{"compound": "amorphous 2:3:1 indium-gallium-zinc oxide", "system": "defect-free, quenched sample 6", "method": "r²SCAN ΔSCF", "remark": "such values missed their lab check; a learned potential made the glass", "change in the mean O 1s − In 3d binding energy difference relative to crystalline In2O3 [eV]": 0.22, "Δ[EB(O 1s) − EB(Ga 2p)] (mean binding energies, relative to crystalline β-Ga2O3) [eV]": -0.28, "change in the mean O 1s − Zn 2p binding energy difference relative to crystalline ZnO [eV]": -0.37}
{"compound": "amorphous 5:1:3 indium-gallium-zinc oxide", "system": "defect-free, quenched sample 6", "method": "r²SCAN ΔSCF", "remark": "such values missed their lab check; a learned potential made the glass", "change in the mean O 1s − In 3d binding energy difference relative to crystalline In2O3 [eV]": -0.03, "Δ[EB(O 1s) − EB(Ga 2p)] (mean binding energies, relative to crystalline β-Ga2O3) [eV]": -0.34, "change in the mean O 1s − Zn 2p binding energy difference relative to crystalline ZnO [eV]": -0.41}